DFT results

Mg3Ta2Al18 (Fd-3m)
functional: r²SCAN
λ at the reflectance dip: 520 nm
dip reflectance: 65 %